Calculated properties

Crystal  Symmetry  Method  Remark  Formation energy [eV/atom]
In₈Bi₇P (indium bismuth phosphide)  Imm2  PET-OMat-S (machine-learned potential)  -  0.1
KPdH (potassium palladium hydride)  Cmcm  vdW-DF2  doubtful: it includes the strain energy of another functional's geometry  -0.4
BaPo  Fm-3m  r²SCAN  -  -1.9
Sr₃CoC₃PN₂  Pm  HSE  -  -0.4
Ni₅SnSe₂ (nickel tin selenide)  I4/mmm  SevenNet-0 (machine-learned potential)  doubtful: it includes the strain energy of another functional's geometry  -0.3
3R-CaGe2  R-3m  r2SCAN+rVV10  doubtful: it includes the strain energy of another functional's geometry  -0.6
ordered GaP₀.₅As₀.₅  P2₁/m  HSE  -  -0.3
ZrAgAl intermetallic  P-62m  GGA-PBEsol  -  -0.3